{"formula": "reduced-density amorphous InGaZnO4 (ρ = 5.24 g cm⁻³)", "case": "In atom (with a share of the trapped electrons; neighbours O at 2.13, 2.22 and 2.32 Å; nearest metal Zn at 2.65 Å; 1.7 Å from the defect) at an O vacancy (charge 0; the missing O was bonded to 1 In and 2 Zn; nearest metals In at 1.7 Å, Zn at 1.7 Å, Zn at 2.9 Å, Ga at 3.1 Å and Ga at 3.3 Å)", "xc": "DFT (r2SCAN)", "remark": "not checked against measurements; a learned potential made the glass; with the core hole its sign may differ", "In 1s XPS binding energy shift (initial-state approximation) referenced to the mean of all In sites in the defect-free film [eV]": 0.33, "In 1s BE shift (initial state only, same atom, defective minus pristine) [eV]": 0.20}